r²SCAN+rVV10//rev-vdW-DF2 run on elementary step Ru(CH3)(CO)* + * → Ru(CH3)* + CO* on Ru(0001) (remark: this method puts whole depositions too far uphill) finished: reaction energy (each species adsorbed separately) = -0.13 eV
DFT (r2SCAN) run on amorphous 1:3:2 indium-gallium-zinc oxide, O atom (neighbours Zn at 1.90 Å (which has 3 O), Zn at 1.98 Å (4 O), Zn at 1.98 Å (4 O), Zn at 2.07 Å (4 O); 2.48 Å from the defect) at an O vacancy holding one H (charge +1; as H on metal; the missing O was bonded to 1 In, 1 Ga and 2 Zn; nearest metals Ga at 1.7 Å, Zn at 2.1 Å, Zn at 2.3 Å, In at 2.8 Å and Ga at 3.5 Å) (remark: not checked against measurements; a learned potential made the glass; without the cell's charged background, about 0.2 eV higher per unit of positive charge; with the core hole its sign may differ) finished: initial-state O 1s binding-energy shift (relative to its element's mean in the defect-free film) = -0.03 eV, initial-state O 1s binding-energy shift (relative to the same atom without the defect) = 0.63 eV
DD-RSH-CAM run on hafnium oxide [Pca21, no. 29], hafnium-site iridium (Ir_{Hf}) finished: distance from the Ir atom to its nearest neighbour, O (charge +3) = 1.87 Å, displacement of the Ir atom from the lattice site (charge +3) = 0.14 Å, distance from the Ir atom to its nearest neighbour, O (charge +2) = 1.82 Å, displacement of the Ir atom from the lattice site (charge +2) = 0.33 Å, distance from the Ir atom to its nearest neighbour, O (charge +1) = 1.84 Å, displacement of the Ir atom from the lattice site (charge +1) = 0.31 Å
DD-r²SCAN run on zircon-type ZrSiO4, complex of a vacancy on the oxygen sublattice and a vacancy on the oxygen sublattice (V_{O}–V_{O}), most stable configuration of each charge state (remark: not checked against measurements) finished: relaxation volume (charge 0) = -3.9 Å³, slope of the formation energy with tensile biaxial strain in the (001) plane (charge 0) = 18 meV/%, slope of the formation energy with tensile strain under uniaxial stress along [100] (charge 0, minimum over orientations) = 5 meV/%, slope of the formation energy with tensile strain under uniaxial stress along [100] (charge 0, maximum over orientations) = 12 meV/%
PBE0-D3(BJ)//ωB97X-D3(BJ) run on gas-phase dissociative ionization e⁻ + pyrrole → C4H4N (SMILES C1=C[N]C=C1) + H⁺ + 2 e⁻ finished: thermochemical threshold energy at 0 K = 17.62 eV
DFT (r2SCAN) run on wurtzite GaN with Zn on 12.5% of the cation sites and Sn on 12.5% of the cation sites, stress-free, one quasi-random Ga36Zn6Sn6N48 cell (remark: not checked against measurements) finished: electromechanical coupling kt² = 1.9 %
DFT (r2SCAN) run on O vacancy with 2 N replacing 2 neighboring O near the a-SiO2/a-InGaZnO4 interface (model 2), 0.5 Å into the a-InGaZnO4 from interface 1 (remark: one site in one model; shallow levels aren't counted) finished: stable charge with the Fermi level at the VBM of amorphous InGaZnO4 = 1 e, stable charge with the Fermi level at the CBM of amorphous InGaZnO4 = 0.00 e
DFT (r2SCAN) run on D023 Al3Zr(114) / 7 atomic planes of Ta-terminated rock-salt TaN(111) / D023 Al3Zr(114) junction, stacking sequence from the bottom, 1:7:1 surface-cell match, coherency strain at most 3.5%, relative azimuthal rotation of close-packed rows between neighbours 26° then 26°, untwinned leads of identical orientation (remark: this method missed its lab check; an idealized interface) finished: work of adhesion (between the TaN and the upper Al3Zr) = 3.73 J/m²
DFT (r2SCAN) run on polar orthorhombic (Pca21) ZrO2 with Bi on 6.25% of the cation sites and compensating vacancies on 1.56% of the O sites, stress-free, one quasi-random Zr30Bi2O63 cell, uniform polarization reversal with oxygen crossing the cation planes, through Pbcm (remark: not checked against measurements) finished: switching barrier = 138.9 meV per formula unit, energy of the reversed state relative to the start, with the dopants left in place = 1.8 meV per formula unit, spontaneous polarization (half the charge switched along c) = 67.7 μC/cm²
vdW-DF2 run on adsorbed HfBr4 on bare W(110), molecularly adsorbed at 0.88 per nm² (remark: the same calculation in r2SCAN+rVV10 missed its lab check; at best metastable, as a reacted form is lower in r2SCAN+rVV10) finished: adsorption energy (negative if bound) = -1.81 eV
DFT (r2SCAN) run on InGaZnO4 [P2/m], Sb on Ga's site, with its cations ordered, net spin 0 μB at charge +2 and 1 μB at charge +1 (remark: one charge is never the lowest (negative U); such energies were too low in their lab check) finished: vertical photoionization energy (electron release from charge +1) = 1.27 eV, vertical emission energy if radiative (hole capture at charge +1) = 0.52 eV
r²SCAN+rVV10 run on (111)-oriented bixbyite In2O3 with a clean surface, ligand transfer O* + Hacac → O-H* + acac*, which hands acac to a top In atom (originally bonded to 5 O), 1.78 nm² surface cell (remark: not checked against measurements) finished: adsorption energy before reaction (negative if bound) = -1.51 eV, reaction energy (from the separated reactants to the product) = -1.90 eV, reaction energy (from the separated reactants to the product, in the surface's lowest form found) = -2.26 eV
LAK ΔSCF on r²SCAN geometries run on amorphous 1:1:4 indium-gallium-zinc oxide, O atom (neighbours Zn at 1.92 Å (which has 4 O), Zn at 1.97 Å (4 O), Zn at 1.98 Å (4 O), Zn at 1.99 Å (4 O)), defect-free, melt-quenched sample 2 (remark: not checked against measurements; a learned potential made the glass) finished: core-level O 1s binding-energy shift (relative to its element's mean in the defect-free film) = 0.03 eV
HSE06 on r²SCAN geometries run on Ga2O3 in the amorphous phase, O atom (bonded to 3 Ga; 3.10 Å from the defect) at interstitial H (charge +1; as a hydroxyl; nearest metals Ga at 2.3 Å, Ga at 2.4 Å, Ga at 2.5 Å, Ga at 2.7 Å and Ga at 3.1 Å) (remark: such values missed their lab check; a learned potential made the glass) finished: quadrupole coupling C_Q of ¹⁷O = 5.08 MHz
ωB97M-V//r²SCAN+rVV10 run on CO adsorbed on Si(100)-(2×1), with one OH and one H on each dimer, and every OH on the same side of the row, coverage 0.85 per nm², intact (remark: not checked against measurements; at best metastable, as a reacted form is lower in r2SCAN+rVV10) finished: adsorption energy (negative if bound) = -0.20 eV
HSE06 ΔSCF on r²SCAN+rVV10 geometries run on α-cristobalite SiO2(101) with 4.9 Q³ silanols/nm², N atom (in C4H15HfN2O3Si; bonded to 2 C and Si) of the adsorbed product of the step Hf-O-H* + SiH(NMe2)3 → Hf-O-SiH(NMe2)2* + HNMe2 (earlier: HfCl4 binds at O-H and loses Cl as HCl, then H2O replaces the grafted group's Cl with OH, releasing HCl (three times)), adsorbed at a surface density of 0.61 × 10¹⁴ per cm² (remark: its lab check passed, but had no case like this; the product may have lower forms) finished: core-level N 1s binding energy (from the vacuum level of the adsorbate-free surface, calibrated to one measured line) = 404.34 eV